Q: What does PBE+D3(BJ) give for a 2D form of TiSSe?
A: The a is 3.425 Å, the mean NN distance is 2.456 Å and the distance between the outermost atomic planes is 2.998 Å.

Task: estimate the PBE+D3(BJ) result for a 2D form of MoSTe (two layers, turned 180°, S over Te) (remark: doubtful: the gap is so narrow that the bands may be crossed or inverted).
Answer: calculated minimum vertical band gap 0.376 eV

Q: What does PET-OMat-S (machine-learned potential) give for Al2CuNi in P4/mmm, #123?
A: The stiffness matrix element C44 is 100.2 GPa, the maximum zone-centre vibrational frequency of the computational cell is 346.4 cm^-1, the Poisson's ratio (Voigt–Reuss–Hill average) is 0.321, the speed of sound (longitudinal, polycrystalline) is 6.029 km s⁻¹, the polycrystalline transverse sound velocity is 3.096 km s⁻¹ and the θ_D from elastic constants is 444.0 K.

Task: estimate the r2SCAN+rVV10 result for NiPdPtFe in Pmmm, #47.
Answer: magnetic moment 1.27 Bohr magnetons per atom